According to DFT-r2SCAN, Hf4CN3 (R-3m) has a specific surface energy of the easiest face in its most favourable termination of 1.74 J m⁻² and a work function of the most stable termination of the lowest-energy surface of 2.33 eV.
According to DFT-r2SCAN, Y3As2Te (I4/mmm) has a specific surface energy of the easiest face in its most favourable termination of 0.33 J m⁻² and a work function of the most stable termination of the lowest-energy surface of 2.96 eV.
At the r²SCAN+rVV10 level, CuZr5Sb3 (P6_3/mcm) shows a specific surface energy of the easiest face in its most favourable termination of 1.24 J m⁻² and a work function of the most stable termination of the lowest-energy surface of 4.31 eV.
According to DFT-r2SCAN, Hg5Ni2Sc4 (P2/m) has a specific surface energy of the easiest face in its most favourable termination of 0.58 J m⁻² and a work function of the most stable termination of the lowest-energy surface of 4.23 eV.
At the DFT-r2SCAN level, BiRhCa (Pnma) shows a specific surface energy of the easiest face in its most favourable termination of 0.61 J m⁻².
According to DFT-r2SCAN, CuSi64 (R-3m) has a specific surface energy of the easiest face in its most favourable termination of 1.34 J m⁻² and a work function of the most stable termination of the lowest-energy surface of 4.83 eV.
According to DFT-r2SCAN, Ni2Zr2Hf3 (C2/m) has a specific surface energy of the easiest face in its most favourable termination of 1.87 J m⁻².
According to r²SCAN+rVV10, LaSbTe (P4/nmm) has a specific surface energy of the easiest face in its most favourable termination of 0.48 J m⁻² and a work function of the most stable termination of the lowest-energy surface of 5.53 eV.
According to r²SCAN+rVV10, Pd8Fe3 (C2/m) has a specific surface energy of the easiest face in its most favourable termination of 1.91 J m⁻² and a work function of the most stable termination of the lowest-energy surface of 4.97 eV.
At the DFT-r2SCAN level, Ti4ScN5 (Immm) shows a specific surface energy of the easiest face in its most favourable termination of 1.45 J m⁻² and a work function of the most stable termination of the lowest-energy surface of 2.61 eV.
According to DFT-r2SCAN, AlNb2C MAX phase (P6_3/mmc) has a specific surface energy of the easiest face in its most favourable termination of 2.16 J m⁻² and a work function of the most stable termination of the lowest-energy surface of 4.06 eV.
According to DFT-r2SCAN, ScSbSe (P4/nmm) has a specific surface energy of the easiest face in its most favourable termination of 0.41 J m⁻² and a work function of the most stable termination of the lowest-energy surface of 4.83 eV.